Calculated properties

Q: What does r²SCAN give for substitutional Zn on an Si site near the amorphous SiO2/amorphous InGaZnO4 interface (interface 1, depth 1.0 Å into a-SiO2, 4 oxygen neighbors) (remark: one site in one model; includes a wider rearrangement of the stack; involves a charge at which the stack's own anions bond to each other; not converged with the cell's size; the same calculation in HSE06 missed its lab check)?
A: The thermodynamic charge-state transition energy (+2/+1) measured from the valence band top of amorphous InGaZnO4 is 0.14 eV and the thermodynamic charge-state transition energy (+1/-2) measured from the valence band top of amorphous InGaZnO4 is 0.65 eV.

Q: What does HISS give for substitutional N on an O site near the amorphous Al2O3/amorphous InGaZnO4 interface (mixed Ga/In/Zn coordination (2/1/1), 6.6 Å inside a-InGaZnO4 from interface 2) (remark: one site in one model; a metastable level in HSE06; the glass itself may hold the carrier; includes a wider rearrangement of the stack; not converged with the cell's size; an unsure charge correction; its depth differs with its charge; the same calculation in HSE06 missed its lab check)?
A: The thermodynamic charge-state transition energy (+3/+2) measured from the valence band top of amorphous InGaZnO4 is 2.94 eV.